Computed values

[CCSD(T)//PBE0-D3(BJ)] gas-phase reaction [BMe2(NMe2)]2 → 2 BMe2(NMe2) (remark: not checked against measurements): ΔH_diss at 298 K = 56.6 kJ mol⁻¹
[PBEsol ΔSCF on r²SCAN+rVV10 geometries] bare (111)-oriented iridium surface, C atom (in C14H17Ru; bonded to 3 C and Ru; one of 2 alike) of the adsorbed product of the step Ru(EtCp)2 → C14H17Ru* + H* (Ru(EtCp)2 dissociates at a C-H bond of an ethyl's CH3), coverage 0.98 per nm² (remark: not checked against measurements; the product may have lower forms): core-level C 1s binding-energy shift (relative to C bonded to 3 C and Ru in gaseous Ru(EtCp)2, after adding the adsorbate-free surface's work function) = 0.11 eV
[PW6B95-D3(BJ)//ωB97X-D3(BJ)] CoCl2 + N2H4 → Co(NH2NH)Cl + HCl (gas-phase protonolysis) (remark: the same calculation in ωB97M-V missed its lab check on transition metals' reaction enthalpies): ΔH of reaction at 298 K = 67.2 kJ mol⁻¹
[HSE06] HfO2/SiO2 (IL)/Si(001), O atom (bonded to 2 Si at 1.63 to 1.64 Å with an angle of 124°; 1.7 Å into the amorphous SiO2 from the SiO2/HfO2 interface nearest the channel's lower face) in a stack (remark: one small model of the interface): IAO-derived net atomic charge q(O) in the ground state = -0.91 e
[rev-vdW-DF2] elementary step HCOOH* + Cl* → HCOO* + HCl* on Cu(111) (remark: not checked against measurements): reaction energy with each species adsorbed separately = 0.76 eV
[scalar-relativistic r²SCAN] an isolated pair of neutral K and Mn atoms, lowest electronic state found, positive if the Mn end is positive: μ at 1.1 Å separation = 1.34 D, μ at 1.2 Å separation = 1.04 D, μ at 1.3 Å separation = 0.34 D, μ at 1.4 Å separation = -0.47 D, μ at 1.5 Å separation = -1.72 D, μ at 1.6 Å separation = -4.90 D
[DD-RSH-CAM] wurtzite CdSe in P63mc, interstitial W (remark: this charge state isn't settled): nearest-neighbour W–Se distance, charge state +3 = 2.69 Å, nearest-neighbour W–Se distance, charge state +2 = 2.68 Å
[optB88-vdW//rev-vdW-DF2] Al2Cu(111) surface in No. 140, outer planes as cut: Al/Al2/Al/Cu2 at depths of 0.0/0.6/1.2/1.4 Å, axes: 6.0 × 6.0 × 4.9 Å (remark: not checked against measurements): surface energy (at mid-range chemical potentials) = 1.2 J m⁻²
[r2SCAN] zirconium solute at the Σ9 (221)[1-10] coincidence-site-lattice symmetric tilt boundary in bcc molybdenum, one solute atom per 0.89 nm² (remark: only its sign was checked against measurements): change in Griffith work of interfacial separation per solute atom (Rice-Wang, negative if embrittling), solute kept at the site where cleavage finds it = 0.38 eV, change in work of separation per unit area (solute left in its as-cleaved position) = 0.07 J m⁻²
[PBEsol] tetragonal P42/nmc phase of HfO2 with 4.69% of the O sublattice left vacant without charge compensation, stress-free, Hf32O61 cell (remark: not checked against measurements): shortest pseudocubic lattice parameter = 5.036 Å, bpc (apc ≤ bpc ≤ cpc) = 5.037 Å, longest pseudocubic lattice parameter = 5.156 Å
[transition-state theory on optB88-vdW//r²SCAN+rVV10] clean (100) surface of TiN, reaction Ru(dmbd)(CO)3 → Ru(dmbd)(CO)2* + CO* (Ru(dmbd)(CO)3 = tricarbonyl(2,3-dimethylbutadiene)ruthenium) at a full inhibitor layer of ethanol (bound by EtOH → C2H5O* + ½ H2; 6.7 per nm²), 1.78 nm² cell, gas at 10 Pa (remark: not checked against measurements; an unconfirmed saddle; with estimated vibrations): Arrhenius activation energy of the reaction from the adsorbed state at 250 °C = 1.91 eV, log10[k(250 °C)/s⁻¹] for the adsorbed precursor state reacting = -6.6, log10 of the rate constant of the reverse reaction in s⁻¹ at 250 °C = 7.2, log10 of the forward rate per site in s⁻¹ at 250 °C, ignoring the reverse reaction = -16.3
[HSE06 (partly with r²SCAN force constants) + T-matrix and Boltzmann transport] wurtzite BeO in P63mc, In on Be's site, charge +1, no free-carrier scattering, 1e20 defects/cm³, averaged over directions (remark: the same calculation in r2SCAN missed its lab check on dopants that give free carriers; the defect's scattering is probably a little low; from a small supercell, whose images affect the defect strongly): lattice thermal conductivity at 300 K with a boundary scattering length of 20 nm = 44.6 W/(m·K), lattice thermal conductivity at 300 K with a boundary scattering length of 100 nm = 93.4 W/(m·K), lattice thermal conductivity at 300 K with a boundary scattering length of 1000 nm = 134 W/(m·K)
[detailed balance with unit sticking on RPBE//rev-vdW-DF2] O2 adsorbed on Si-terminated IrSi(011) (axes b < a < c) (remark: the same calculation in rev-vdW-DF2 missed its lab check on binding energies; some starts fell apart, so it may be short-lived): log10 k_des(200 °C) in s⁻¹ = -0.7, log10 k_des(300 °C) in s⁻¹ = 2.2, log10 k_des(400 °C) in s⁻¹ = 4.3
[scalar-relativistic PBE0] neutral Al atom interacting with a neutral Au atom in vacuum, lowest electronic state found, classical scattering by the repulsive part of the potential, by centre-of-mass energy (remark: not checked against measurements): cross section for momentum transfer at an energy of 100 eV = 3.98 Å², cross section for momentum transfer at an energy of 300 eV = 2.47 Å², cross section for momentum transfer at an energy of 1000 eV = 1.28 Å², cross section for momentum transfer at an energy of 3000 eV = 0.644 Å²
[LC-ωPBE-D3(BJ)/SMD//B3LYP-D4 with no outer waters] the aqueous half-reaction [MoOF4(OH)]²⁻ + H⁺ + e⁻ ⇌ [MoF4(OH)2]²⁻ (remark: the same calculation in ωB97M-V/SMD missed its lab check; the method's mean absolute error on like measurements is 0.44 V): standard electrode potential relative to the standard hydrogen electrode (SHE) = -0.14 V
[transition-state theory on ωB97M(2)//PBE0-D3(BJ)] gas-phase reaction Si3H8 → Si(SiH3)2 + H2 (remark: not checked against measurements; the saddle lies below the separated products): common logarithm of the unimolecular rate coefficient in the high-pressure limit (s⁻¹), 200 °C = -9.1, common logarithm of the unimolecular rate coefficient in the high-pressure limit (s⁻¹), 300 °C = -5.2, common logarithm of the unimolecular rate coefficient in the high-pressure limit (s⁻¹), 400 °C = -2.4